YPtF7 (P21/c) was studied in r²SCAN, where its mean atoms-in-molecules (AIM) charge on Y equals 2.45 e, its mean atoms-in-molecules (AIM) charge on Pt equals 2.11 e and its mean atoms-in-molecules (AIM) charge on F equals -0.65 e.

Within r²SCAN, Bi$_{2}$Ti$_{2}$O$_{7}$ (#12) is found to have a mean atoms-in-molecules (AIM) charge on Bi of 2.03 e, a mean atoms-in-molecules (AIM) charge on Ti of 2.25 e and a mean atoms-in-molecules (AIM) charge on O of -1.22 e.

TiFeRhIn (#216) was studied in r²SCAN, where its mean atoms-in-molecules (AIM) charge on Ti equals 1.38 e, its mean atoms-in-molecules (AIM) charge on Fe equals -0.24 e, its mean atoms-in-molecules (AIM) charge on Rh equals -1.29 e and its mean atoms-in-molecules (AIM) charge on In equals 0.15 e.

MoPd$_{4}$ (#87) was studied in r²SCAN, where its mean atoms-in-molecules (AIM) charge on Mo equals 1.07 e and its mean atoms-in-molecules (AIM) charge on Pd equals -0.27 e.

Ca4Co3C5 (P-1) was studied in r²SCAN, where its mean atoms-in-molecules (AIM) charge on Ca equals 1.43 e, its mean atoms-in-molecules (AIM) charge on Co equals -0.13 e and its mean atoms-in-molecules (AIM) charge on C equals -1.07 e.

Y$_{2}$Sc$_{3}$Ga$_{4}$ (#14) was studied in r²SCAN, where its mean atoms-in-molecules (AIM) charge on Y equals 1.59 e, its mean atoms-in-molecules (AIM) charge on Sc equals 1.46 e and its mean atoms-in-molecules (AIM) charge on Ga equals -1.89 e.

Within r²SCAN, Ca$_{3}$BCNCl$_{2}$ (#62) is found to have a mean atoms-in-molecules (AIM) charge on Ca of 1.52 e, a mean atoms-in-molecules (AIM) charge on B of 1.87 e, a mean atoms-in-molecules (AIM) charge on C of -2.56 e, a mean atoms-in-molecules (AIM) charge on N of -2.17 e and a mean atoms-in-molecules (AIM) charge on Cl of -0.85 e.

KHgI$_{3}$ (#33) was studied in r²SCAN+rVV10, where its mean atoms-in-molecules (AIM) charge on K equals 0.84 e, its mean atoms-in-molecules (AIM) charge on Hg equals 0.42 e and its mean atoms-in-molecules (AIM) charge on I equals -0.42 e.